Calculated properties

According to r2SCAN+U, Cr₃Fe₂MgO₈ (Cm, no. 8) has an electrons per atom (filled shells, Fe 3d) of 5.9, a band centre from the valence band top (filled shells, Fe 3d) of -5.14 eV, an electrons per atom (filled shells, Cr 3d) of 4.1, a band centre from the valence band top (filled shells, Cr 3d) of -2.95 eV, an electrons per atom (filled shells, O 2p) of 5.2 and a band centre from the valence band top (filled shells, O 2p) of -4.37 eV.
At the r²SCAN level, Sc2PtZn3 (Fmmm) shows an electrons per atom (filled shells, Sc 3d) of 2.1, a band centre from the Fermi level (filled shells, Sc 3d) of -1.97 eV, an electrons per atom (filled shells, Pt 5d) of 9.1, a band centre from the Fermi level (filled shells, Pt 5d) of -3.38 eV, an electrons per atom (filled shells, Zn 3d) of 9.9 and a band centre from the Fermi level (filled shells, Zn 3d) of -7.33 eV.
At the r2SCAN+rVV10 level, YAg2Te3 (C2/m) shows an electrons per atom (filled shells, Ag 4d) of 9.8, a band centre from the Fermi level (filled shells, Ag 4d) of -4.17 eV, an electrons per atom (filled shells, Y 4d) of 2.0, an electrons per atom (filled shells, Te 5s) of 1.8, a band centre from the Fermi level (filled shells, Te 5s) of -10.72 eV and an electrons per atom (filled shells, Te 5p) of 4.5.
According to r²SCAN, ErHoO₂Se (P2₁/m, no. 11) has an electrons per atom (filled shells, Se 4p) of 4.8 and a band centre from the valence band top (filled shells, Se 4p) of -1.43 eV.
At the r2SCAN+rVV10 level, HfRb₂Br₂F₄ (I4/mmm, no. 139) shows an electrons per atom (filled shells, Rb 4p) of 6.0, a band centre from the valence band top (filled shells, Rb 4p) of -7.83 eV, an electrons per atom (filled shells, Hf 5d) of 1.6, a band centre from the valence band top (filled shells, Hf 5d) of -3.02 eV, an electrons per atom (filled shells, Br 4p) of 5.5 and a band centre from the valence band top (filled shells, Br 4p) of -0.37 eV.
According to r2SCAN+U, ZrMn₂F₈ (I4̄, no. 82) has an electrons per atom (filled shells, Mn 3d) of 5.1, a band centre from the valence band top (filled shells, Mn 3d) of -1.53 eV, an electrons per atom (filled shells, Zr 4d) of 1.5, a band centre from the valence band top (filled shells, Zr 4d) of -5.42 eV, an electrons per atom (filled shells, F 2p) of 5.6 and a band centre from the valence band top (filled shells, F 2p) of -4.19 eV.
According to r2SCAN+rVV10, C₁₄H₁₀Br₂HgN₄S₂ (C2/c, no. 15) has an electrons per atom (filled shells, Hg 5d) of 10, a band centre from the valence band top (filled shells, Hg 5d) of -5.57 eV, an electrons per atom (filled shells, C 2p) of 2.7, a band centre from the valence band top (filled shells, C 2p) of -5.26 eV, an electrons per atom (filled shells, N 2p) of 3.5 and a band centre from the valence band top (filled shells, N 2p) of -4.32 eV.
According to r²SCAN, SrP₂TeO₈ (P2₁/c, no. 14) has an electrons per atom (filled shells, P 3p) of 1.1, a band centre from the valence band top (filled shells, P 3p) of -4.96 eV, an electrons per atom (filled shells, Te 5s) of 1.6, a band centre from the valence band top (filled shells, Te 5s) of -8.39 eV, an electrons per atom (filled shells, Te 5p) of 1.8 and a band centre from the valence band top (filled shells, Te 5p) of -5.48 eV.
At the r2SCAN+rVV10 level, HgBaRb₂Cl₆ (P2₁/c, no. 14) shows an electrons per atom (filled shells, Rb 4p) of 6.0, a band centre from the valence band top (filled shells, Rb 4p) of -8.62 eV, an electrons per atom (filled shells, Ba 5p) of 6.0, a band centre from the valence band top (filled shells, Ba 5p) of -10.63 eV, an electrons per atom (filled shells, Hg 5d) of 10 and a band centre from the valence band top (filled shells, Hg 5d) of -4.81 eV.
At the r²SCAN level, Fe₂Ca₉N₈ (C2/m, no. 12) shows an electrons per atom (filled shells, Fe 3d) of 6.2, a band centre from the valence band top (filled shells, Fe 3d) of -3.96 eV, an electrons per atom (filled shells, N 2p) of 4.6 and a band centre from the valence band top (filled shells, N 2p) of -3.08 eV.
At the r²SCAN level, ordered Au₃In₀.₇₅Al₀.₂₅ (P4/mmm, no. 123) shows an electrons per atom (filled shells, Al 3p) of 2.4 and a band centre from the Fermi level (filled shells, Al 3p) of -4.49 eV.
At the r²SCAN level, ZnTa2O6 (P42/mnm) shows an electrons per atom (filled shells, Zn 3d) of 9.9, a band centre from the valence band top (filled shells, Zn 3d) of -4.25 eV, an electrons per atom (filled shells, Ta 5d) of 2.3, a band centre from the valence band top (filled shells, Ta 5d) of -4.06 eV, an electrons per atom (filled shells, O 2p) of 5.0 and a band centre from the valence band top (filled shells, O 2p) of -2.73 eV.